At the r2SCAN molecular dynamics level, the recoil ejection of H2O from the surface of rearranged form of bare monoclinic HfO2(001), then modified (added HCl: 11.4 per nm²) (one run with H2O recoiling as a unit at an initial 1.796 eV along the outward normal, bound to the surface by 1 O–Hf bond, its O starting 2.31 Å below the uppermost atom, 1.06 nm² supercell at 0 K) (remark: may be off, as the trajectory didn't conserve energy well) shows a m(H2O) within the atomic spheres at t = 161.8 fs of 0.00 μB.